Simulation summary

formula	space group	system	functional	remark	result
monoclinic SiP₂O₇	P2₁/c, No. 14	In substituting for Si (In_Si), 1/4 substitution	r²SCAN	-	a-axis length 4.407 Å; b lattice parameter 7.291 Å; length of lattice vector c 6.413 Å; average distance from the dopant site to its 6 nearest neighbors 2.081 Å; volume change per atom 6.291 %
tetragonal Cu₅Al₂Si(100)	I4/mmm, No. 139	t_film = 3.8 Å	DFT-LDA	-	average DOS within approximately ±0.2 eV of the Fermi level 0.460 states/eV per atom
cubic Cr₄CuTe₈	F4̄3m, No. 216	-	HSE	-	net spin moment 0.85 Bohr magnetons per atom
tetragonal SnS(110)	I4/m, No. 87	t_film = 11.8 Å	HSE	-	nearest-neighbor distance averaged over all atoms 2.577 Å; film thickness (nucleus to nucleus) 11.25 Å; minimum distance between any two atoms 2.567 Å
monoclinic Ge₂OF₄	Cc, No. 9	neutral H in an interstitial position (Hᵢ), 28-atom supercell, referenced to the pure elements	MS-PBEl	doubtful: it includes the strain energy of another functional's geometry	energy of formation 0.93 eV
Rh2Ni2AsP	P4mm	-	GGA-PBEsol	-	bulk modulus B_0 232 GPa
hexagonal TiSe(112̄0)	P6̄m2, No. 187	t_film = 8.4 Å	HSE	-	calculated bandgap 0.00 eV
D022 VAl₃	I4/mmm, No. 139	Ti substituting for Al (Ti_Al) (site 2 of 2), 1/27 substitution	r²SCAN+SOC	doubtful: it includes the strain energy of another functional's geometry	energy of substitution 0.73 eV